Computed values

Pt5In2Ga in Pbam, orthorhombic; DFT (PBEsol); heat of formation: -0.5 eV/atom
Hf2ZrSiC4 in P3m1, trigonal; DFT (PBEsol); elastic-constant Debye temperature T_D: 357.0 K
Fe3Pt2Ni in C2/m, monoclinic, (100) surface, 12.8 Å film; r²SCAN+rVV10; theoretical band-gap energy: 0.0 eV
iron tetraphosphide (FeP4), (110) thin film, about 9 Å thick, with As for the outermost P; DFT (PBEsol); EA: 4.4 eV
Ba2Ag3GaAl4 in C222, La substituting for Ba, 1 in 6; r2SCAN meta-GGA; a-axis lattice constant: 6.425 angstrom; cell parameter along the b axis: 6.471 angstrom; c lattice constant: 11.08 angstrom; average bond length at the dopant site (16 nearest neighbors): 3.483 angstrom; change in cell volume per atom: -1.786 %
Pd3As2 in Ibam, (010) surface, 10.2 Å film; r2SCAN meta-GGA; electronic density of states near the Fermi level (within about 0.2 eV): 0.460 states/eV per atom
ordered Mg0.5Hg0.5PbAs2 in C2, monoclinic; PET-OMat-S (machine-learned potential); volume per atom: 31 Å³/atom
Au3Ag2In2 in C2/m, monoclinic, (100) surface, 11.8 Å film; DFT (PBEsol); average nearest-neighbour interatomic distance: 2.804 angstrom; vertical distance between the film's topmost and bottommost nuclei: 10.49 angstrom; minimum interatomic distance: 2.789 angstrom
FrPbF3 in R3c, rhombohedral, In on the Pb site, 1 in 6; DFT (PBEsol); total spin magnetic moment of the cell: 1 μB; max. atomic spin moment m_s: 0.376 μB
CdZn3O4 in R-3m, neutral Zn-on-Cd antisite, 32-atom cell; r2SCAN meta-GGA; average displacement of first-nearest-neighbor atoms away from the defect site: -0.107 angstrom; maximum host-atom displacement Δr_max: 0.108 angstrom
TaSiTe in P4/nmm, tetragonal, freestanding sheet, 3 layers; MS-PBEl; electronic density of states near the Fermi level (within about 0.2 eV): 0.420 states/eV per atom
Sn2ZnO3 in Pmn21, orthorhombic, freestanding sheet, 1 layer; HSE06+D3(BJ); EA: 2.7 eV